{"compound": "amorphous InGaZnO4", "system": "O atom (bonded to 3 In and 1 Ga; 2.58 Å from the defect) at an O vacancy (charge +2; the missing O was bonded to 3 In and 1 Zn; nearest metals In at 2.2 Å, Zn at 2.3 Å, In at 2.4 Å, In at 2.6 Å and Ga at 3.1 Å)", "method": "r²SCAN", "remark": "not checked against measurements; a learned potential made the glass; without the cell's charged background, about 0.2 eV higher per unit of positive charge; with the core hole its sign may differ", "initial-state oxygen 1s core-electron binding energy minus its mean value in the film without defects [eV]": 0.68, "O 1s binding energy shift without final-state effects, relative to the same atom in the absence of the defect [eV]": 0.48}
{"compound": "amorphous 3:1:1 indium-gallium-zinc oxide", "system": "O atom (bonded to 3 In and 1 Zn; 3.25 Å from the defect) at an O vacancy holding two H (charge +2; as one H on metal and a hydroxyl; the missing O was bonded to 3 In and 1 Ga; nearest metals Ga at 1.7 Å, In at 2.3 Å, In at 2.6 Å, In at 2.9 Å and In at 3.3 Å)", "method": "r²SCAN", "remark": "not checked against measurements; a learned potential made the glass; without the cell's charged background, about 0.2 eV higher per unit of positive charge; with the core hole its sign may differ", "initial-state oxygen 1s core-electron binding energy minus its mean value in the film without defects [eV]": -0.16, "O 1s binding energy shift without final-state effects, relative to the same atom in the absence of the defect [eV]": 0.16}
{"compound": "amorphous 1:1:4 indium-gallium-zinc oxide", "system": "O atom (bonded to 2 Ga and 1 Zn; 3.43 Å from the defect) at an O vacancy holding one H (charge -1; as H on metal; the missing O was bonded to 4 Zn; nearest metals Zn at 1.5 Å, Zn at 1.7 Å, In at 2.1 Å, Zn at 2.7 Å and Zn at 3.3 Å)", "method": "r²SCAN", "remark": "not checked against measurements; a learned potential made the glass; it may ionize in a larger cell; metals trap two of the electrons, and in HSE06 such forms are almost never as stable as charge +1; without the cell's charged background, about 0.2 eV higher per unit of positive charge; with the core hole its sign may differ", "initial-state oxygen 1s core-electron binding energy minus its mean value in the film without defects [eV]": 0.06, "O 1s binding energy shift without final-state effects, relative to the same atom in the absence of the defect [eV]": -0.04}
{"compound": "amorphous 4:1:1 indium-gallium-zinc oxide", "system": "O atom (bonded to 3 In; to 3 In and 1 Zn without the defect; 3.92 Å from the defect) at an O vacancy holding two H (charge 0; as two H on metals; the missing O was bonded to 3 In and 1 Zn; nearest metals In at 2.1 Å, In at 2.1 Å, In at 2.1 Å, In at 3.3 Å and In at 3.8 Å)", "method": "r²SCAN", "remark": "not checked against measurements; a learned potential made the glass; includes a lasting rearrangement of the glass; with the core hole its sign may differ", "initial-state oxygen 1s core-electron binding energy minus its mean value in the film without defects [eV]": -0.14, "O 1s binding energy shift without final-state effects, relative to the same atom in the absence of the defect [eV]": -0.56}
{"compound": "a-In-Zn-O (cation ratio In:Zn = 1:3)", "system": "O atom (bonded to 2 In and 2 Zn; 3.50 Å from the defect) at an O vacancy (charge +2; the missing O was bonded to 1 In and 3 Zn; nearest metals Zn at 2.1 Å, In at 2.2 Å, Zn at 2.3 Å, Zn at 2.4 Å and In at 3.4 Å)", "method": "r²SCAN", "remark": "not checked against measurements; a learned potential made the glass; includes a lasting rearrangement of the glass; without the cell's charged background, about 0.2 eV higher per unit of positive charge; with the core hole its sign may differ", "initial-state oxygen 1s core-electron binding energy minus its mean value in the film without defects [eV]": 0.02, "O 1s binding energy shift without final-state effects, relative to the same atom in the absence of the defect [eV]": -0.06}
{"compound": "amorphous In-Ga-Zn oxide (In:Ga:Zn = 3:1:2)", "system": "O atom (bonded to 1 In, 1 Ga and 1 Zn; 3.29 Å from the defect) at an O vacancy holding two H (charge +2; as one H on metal and a hydroxyl; the missing O was bonded to 4 In; nearest metals In at 2.0 Å, In at 2.2 Å, In at 2.3 Å, In at 2.5 Å and Ga at 3.5 Å)", "method": "r²SCAN", "remark": "not checked against measurements; a learned potential made the glass; includes a lasting rearrangement of the glass; without the cell's charged background, about 0.2 eV higher per unit of positive charge; with the core hole its sign may differ", "initial-state oxygen 1s core-electron binding energy minus its mean value in the film without defects [eV]": 0.33, "O 1s binding energy shift without final-state effects, relative to the same atom in the absence of the defect [eV]": -0.10}
{"compound": "a-In-Zn-O (cation ratio In:Zn = 2:1)", "system": "O atom (bonded to 2 In and 2 Zn; 2.78 Å from the defect) at interstitial H (charge -1; as a hydroxyl; nearest metals Zn at 2.3 Å, Zn at 2.5 Å, In at 2.7 Å, In at 2.9 Å and In at 2.9 Å)", "method": "r²SCAN", "remark": "not checked against measurements; a learned potential made the glass; it may ionize in a larger cell; metals trap two of the electrons, and in HSE06 such forms are almost never as stable as charge +1; includes a lasting rearrangement of the glass; without the cell's charged background, about 0.2 eV higher per unit of positive charge; with the core hole its sign may differ", "initial-state oxygen 1s core-electron binding energy minus its mean value in the film without defects [eV]": 0.21, "O 1s binding energy shift without final-state effects, relative to the same atom in the absence of the defect [eV]": -0.06}
{"compound": "amorphous 2:1:1 indium-gallium-zinc oxide", "system": "O atom (bonded to 2 In and 2 Zn; 3.34 Å from the defect) at an O vacancy holding one H (charge +1; as H on metal; the missing O was bonded to 3 In and 1 Zn; nearest metals Zn at 1.9 Å, In at 2.1 Å, In at 2.5 Å, In at 2.6 Å and Zn at 3.5 Å)", "method": "r²SCAN", "remark": "not checked against measurements; a learned potential made the glass; without the cell's charged background, about 0.2 eV higher per unit of positive charge; with the core hole its sign may differ", "initial-state oxygen 1s core-electron binding energy minus its mean value in the film without defects [eV]": -0.02, "O 1s binding energy shift without final-state effects, relative to the same atom in the absence of the defect [eV]": 0.14}